DFT results

| crystal | case | method | remark | ΔSBH for electrons (positive = increase in effective work function) [eV] |
|---|---|---|---|---|
| Hf on Al's site in a stack of amorphous Al2O3 between Mo(110) electrodes with 6.2 more O per nm² | 2.3 Å from the electrode's outer plane at interface 1, at a site bonded to 5 O, 8.9×10¹³ per cm² | DFT-HSE06 | one site in one model; only its sign was checked against measurements | -0.08 |
| Nb_Hf in the TiN(001)–m-HfO$_{2}$(010)–TiN(001) capacitor stack with 7.5 surplus O per nm² | 3.0 Å from the electrode's outer plane at interface 1, at a site bonded to 7 O, 9.4×10¹³ per cm² | DFT-r2SCAN | one site in one model; only its sign was checked against measurements | -0.11 |
| aluminum on the silicon site in an amorphous HfO$_{2}$/amorphous SiO$_{2}$ stack between TiN(001) electrodes with 1.7 excess oxygen atoms per nm² | 2.9 Å from the electrode's outer plane at interface 2 (with the amorphous SiO2), at a site bonded to 4 O, 8.6×10¹³ per cm² | LAK | one site in one model; only its sign was checked against measurements | 0.47 |